Within HSE06, tetragonal chromium sulfide chloride (space group No. 88) is found to have a theoretical E_gap of 1.86 eV.
triclinic Ta2ZrGe3 (space group No. 2) (spin polarization neglected) was studied in r2SCAN, where its D_calc equals 10.58 g cm⁻³, its crystal binding energy relative to isolated atoms equals 6.02 eV atom⁻¹ and its electronic density of states at the Fermi level N(E_F) equals 0.261 per eV per atom.
Within r2SCAN+rVV10, cubic Fe12Bi11LiK4O38 (space group No. 216) is found to have a highest magnetic moment on any atom of 3.74 μ_B, a saturation magnetization of 0.00 T and a ferromagnetic stabilization energy relative to the lowest competing magnetic order of -224 meV per magnetic atom.
Within r2SCAN, the (102) surface plane of tetragonal Fe5B2P (space group No. 140) is found to have a work function Φ of 4.68 eV.
LuYVMnC3 (space group Cm) was studied in r2SCAN, where its shear modulus μ equals 100 GPa and its tensile modulus equals 239 GPa.
CaSiO3 (space group I4/mcm) was studied in HSE06, where its theoretical minimum direct band gap equals 5.98 eV.
cubic MnTi12Sc3C16 (space group No. 229) was studied in r2SCAN, where its highest magnetic moment on any atom equals 2.39 μ_B, its saturation magnetization equals 0.08 T, its magnitude of the spin polarisation of the Fermi-level density of states equals 5 % and its ferromagnetic stabilization energy relative to the lowest competing magnetic order equals 9 meV per magnetic atom.
monoclinic Cd4Hg3Te6I2 (space group No. 8) was studied in G0W0 with spin-orbit coupling, where its theoretical E_gap equals 1.43 eV.
Within HSE06, rhombohedral magnesium hafnate (space group No. 148) is found to have a theoretical E_gap of 6.76 eV.
Within HSE06, rhombohedral PtMgSr3O6 (space group No. 167) is found to have a theoretical E_gap of 4.49 eV.
rhombohedral Mg3GeO5 (space group No. 166) was studied in r2SCAN, where its E_form equals -2.65 eV atom⁻¹.
orthorhombic Cu2NiZr (space group No. 59) was studied in r2SCAN, where its atomic volume equals 13.7 Å3/atom.
Within r2SCAN+rVV10, Al2HfS5 (space group C2/m) is found to have an E_form of -1.43 eV atom⁻¹.
monoclinic Ti5ZnN6 (space group No. 12) was studied in r2SCAN, where its shear modulus μ equals 178 GPa and its tensile modulus equals 441 GPa.
Within r2SCAN+U, monoclinic Sc2FeMnO6 (space group No. 11) is found to have a stabilisation energy of spiral magnetic order with respect to the lowest-energy collinear order of 10.1 meV per magnetic atom, a spin-spiral twist rate q of 379 ° per nm, a modulation period of the spiral spin structure of 10 angstrom and a canting angle from collinear alignment of the spin spiral's closest spins that rotate relative to each other of 63 deg.
Within r2SCAN+rVV10, MgSn2As2 (space group I41/amd) (remark: the crystal is unstable) is found to have an energy released on O2 uptake of 10.72 eV per molecule.
Within r2SCAN, the (10-13) surface of HfW4C5 (space group P63/mmc) is found to have an E_surf of 3.38 J m⁻².
cubic GaGe14As (space group No. 216) was studied in r2SCAN, where its E_form equals 0.00 eV atom⁻¹.
Within r2SCAN+U, triclinic Fe4MgO5 (space group No. 2) is found to have an E_form of -1.74 eV atom⁻¹.
triclinic rhodium vanadate (space group No. 2) was studied in r2SCAN, where its magnetic moment equals 0.00 μB/atom.
triclinic Mn4Mg5Li22N18 (space group No. 1) was studied in r2SCANh, where its atomic volume equals 9.9 Å3/atom.
trigonal InOsRe2Ta2 (space group No. 164) was studied in r2SCAN, where its shear modulus μ equals 123 GPa and its tensile modulus equals 320 GPa.
rhombohedral AlMoO7P (space group No. 146) was studied in r2SCAN+rVV10, where its theoretical minimum direct band gap equals 0.11 eV.
Within r2SCAN+rVV10, trigonal TiAlNS2 (space group No. 156) is found to have a D_calc of 3.31 g cm⁻³, an energy above the lowest-energy combination of other phases of 76 meV/atom, a crystal binding energy relative to isolated atoms of 5.43 eV atom⁻¹ and an electronic density of states at the Fermi level N(E_F) of 0.10 per eV per atom.
orthorhombic sodium yttrium carbonate (space group No. 26) was studied in HSE06, where its theoretical E_gap equals 5.78 eV.
triclinic In4As2S3 (space group No. 1) was studied in r2SCAN+rVV10, where its E_form equals -0.55 eV atom⁻¹.
monoclinic Co2LaF7 (space group No. 4) was studied in r2SCAN+U, where its atomic volume equals 12.9 Å3/atom.
Within r2SCAN+rVV10, orthorhombic Co2LaAs3 (space group No. 57) is found to have an E_form of -0.63 eV atom⁻¹.
Within r2SCAN, cubic PaLaBa2O6 (space group No. 225) is found to have a D_calc of 6.64 g cm⁻³, an energy above the lowest-energy combination of other phases of 85 meV/atom and a crystal binding energy relative to isolated atoms of 6.63 eV atom⁻¹.
monoclinic Fe9Mn3O16 (space group No. 3) was studied in r2SCAN+U, where its theoretical E_gap equals 0.83 eV.
Within HSE06, Cu2InGaSe4 (space group I-4) is found to have a theoretical minimum direct band gap of 1.08 eV and a theoretical band gap with SOC of 0.99 eV.
rhombohedral Cr3TiB8 (space group No. 160) was studied in r2SCAN, where its E_form equals -0.51 eV atom⁻¹.